DFT results

When Fe3 In2 (No. 166) is calculated with PET-OMat-S (machine-learned potential), the lowest zone-center optical phonon frequency (negative if imaginary) is 73.16 cm⁻¹. We ran PBEsol on Fe1 S8 V4 (No. 216) and found that its V/N is 16.3 Å³ per atom. Experiment gives MnSi (P213) a saturation moment per atom of 0.2 μB (B20, spontaneous moment per Mn; helimagnetic in zero field). We ran PW91 on B20 MnSi and found that its net spin moment is 0.47 μB per atom. We ran PBE on K1 Li1 Nb2 O6 (No. 160) (R3m site ordering, fraction of unlike pairs = 40%) and found that its V/N is 17.1 Å³ per atom.